Calculated properties

amorphous Al2O3 with 7.2 OH per nm², surface Al atom (bonded to 4 O, and to N of the adsorbate; 1.7 Å below the adsorbate-free surface's top heavy atom) beside intact adsorbed trimethyl(pyrrolidino)silane, coverage 0.90 per nm²; HSE06 ΔSCF on r²SCAN+rVV10 geometries (remark: its lab check passed, but had no case like this; one small patch, and a learned potential made the glass; the surface is metastable, as it has a lower form; a bond of the surface opens); XPS chemical shift of Al 2p3/2 from the substrate component: 0.81 eV